## vapor-phase ligand metathesis of TiHI3 with BH3 giving TiH2I2 and BH2I
collision-limit rate theory on CCSD(T)//ωB97X-D3(BJ) results
remark: not checked against measurements; no saddle was found, and the real rate may be far lower; the pair may be trapped as a complex
log10 of an upper bound on the rate constant in cm³ molecule⁻¹ s⁻¹ (100 °C, high-pressure limit): -26.0
log10 of an upper bound on the rate constant in cm³ molecule⁻¹ s⁻¹ (200 °C, high-pressure limit): -22.1
log10 of an upper bound on the rate constant in cm³ molecule⁻¹ s⁻¹ (300 °C, high-pressure limit): -19.6
log10 of an upper bound on the rate constant in cm³ molecule⁻¹ s⁻¹ (400 °C, high-pressure limit): -17.7

## the gas-phase ligand exchange WH3Br2 + AlH3 → WH4Br + AlH2Br
collision-limit rate theory on PBE0-D3(BJ)//ωB97X-D3(BJ) results
remark: not checked against measurements; no saddle was found, and the real rate may be far lower; the pair may be trapped as a complex; strong spin-orbit coupling is left out
log10 of an upper bound on the rate constant in cm³ molecule⁻¹ s⁻¹ (100 °C, high-pressure limit): -9.4
log10 of an upper bound on the rate constant in cm³ molecule⁻¹ s⁻¹ (200 °C, high-pressure limit): -9.4
log10 of an upper bound on the rate constant in cm³ molecule⁻¹ s⁻¹ (300 °C, high-pressure limit): -9.3
log10 of an upper bound on the rate constant in cm³ molecule⁻¹ s⁻¹ (400 °C, high-pressure limit): -9.3

## gas-phase conversion of TaF5 to Ta(CH3S)F4 via protonolysis by CH3SH with release of HF
collision-limit rate theory on r2SCAN-D4//ωB97X-D3(BJ) results
remark: the same calculation in ωB97M-V missed its lab check on rates; no saddle was found, and the real rate may be far lower
log10 of an upper bound on the rate constant in cm³ molecule⁻¹ s⁻¹ (100 °C, high-pressure limit): -19.1
log10 of an upper bound on the rate constant in cm³ molecule⁻¹ s⁻¹ (200 °C, high-pressure limit): -17.1
log10 of an upper bound on the rate constant in cm³ molecule⁻¹ s⁻¹ (300 °C, high-pressure limit): -15.8
log10 of an upper bound on the rate constant in cm³ molecule⁻¹ s⁻¹ (400 °C, high-pressure limit): -14.9